[VASP (PBEsol with hybrid band edges)] niobium-doped WS2 with a dopant concentration of 10^19.5 cm⁻³, annealed at 425 °C after growth at 925 °C, an anion share of 0.7 and a hydrogen partial pressure of 10^−3.5 bar (remark: hydrogen from H2 or its compound with the anion, whichever gives it the lower chemical potential): log10 of the holes per cm³ = 18.28, acceptor level = 0.186 eV, supersaturation = -0.533 eV
[r2SCAN+rVV10] AuRaSb(11-20) (P6_3/mmc, no. 194): surface energy = 0.8 J/m²
[DFT-HSE06] AlCs3Te3 (P2_1/c, no. 14): calculated least direct gap = 3.15 eV
[r2SCAN+rVV10] LaNi4Pb (F-43m, no. 216): energy of formation = -0.1 eV per atom
[DFT-r2SCAN] CaF4O4P2 (C2/c, no. 15): density = 2.55 g/cm³, energy above competing phases = -36 meV/atom, cohesive energy = 5.09 eV/atom
[r2SCAN+rVV10] BaHg2BeS4 (I222): net moment = 0.0 μB per atom
[DFT-r2SCAN] BaAuGa3 (I4mm), (001) surface: surface energy = 0.9 J/m²
[the study of doping limits (r2SCAN+rVV10, against HSE06's band edges)] lutetium oxyiodide (LuOI) (P4/nmm, no. 129): p-type doping limit above the valence-band top = -0.14 eV, n-type doping limit below the conduction-band bottom = -0.37 eV
[r2SCAN+rVV10] Bi3LiO6(10-11) (R3, no. 146): surface energy = 0.6 J/m²
[DFT-r2SCAN] Cs2Zn3S4 (Ibam): density = 4.23 g/cm³, energy above competing phases = -35 meV/atom, cohesive energy = 3.13 eV/atom [measured: density 4.22 g/cm³ (Cs2Mn3S4 type, directly measured density)]
[RPBE] AlRu2Y2(1 1 0) (Immm, no. 71) (remark: on (110), nearest to Al and Ru): barrier to splitting gaseous N2 in RPBE = 0.17 eV, barrier to splitting adsorbed N2 in RPBE = 1.25 eV, transition-state energy for splitting N2 in RPBE = 0.17 eV, energy of N2's fragments side by side in RPBE = -1.52 eV
[r2SCAN+rVV10] Cd4PCl5 (C2/m): net moment = 0.0 μB per atom
[DFT-r2SCAN] CoGa3Ni2 (P-3m1, no. 164): density = 8.91 g/cm³, energy above competing phases = 59 meV/atom, cohesive energy = 4.05 eV/atom, states at Fermi level = 0.34 per eV per atom
[DFT-r2SCAN] AuNa8O16Sc7 (C2/m, no. 12): density = 4.16 g/cm³, energy above competing phases = 38 meV/atom
[DFT-r2SCAN] Ca2N8Zr5 (C2/m, no. 12): energy of formation = -1.7 eV per atom
[r2SCAN+rVV10] cadmium orthogermanate (Cd2GeO4) (Pna2_1, no. 33), (0 1 0) surface plane: semilocal ionisation energy = 7.76 eV, semilocal electron affinity = 6.35 eV